Computed values

crystal & system & functional & remark & shortest F(adsorbate)-Hf(surface) bond length [angstrom] & maximum change in C–F bond length upon adsorption [angstrom] & maximum change in C–H bond length upon adsorption [angstrom] \\
\hline
amorphous HfO$_{2}$ with 6.7 F per nm², with adsorbed CHF$_{3}$ & not dissociated, surface concentration 0.84E14 cm-2 & r2SCAN+rVV10 & one small patch, and a learned potential made the glass; the surface is metastable, as it has a lower form & 2.52 & 0.043 & -0.003 \\